With PBEsol, we obtain for the (110) surface of WPd5Cu4 (space group P4/mmm) (3.9 Å film) an E_vac − EF of 5.02 eV. With PBEsol, we obtain for Ga2Mn2Sc2C (010) (space group C2/m, No. 12) (8.2 Å film) an E_vac − EF of 3.71 eV.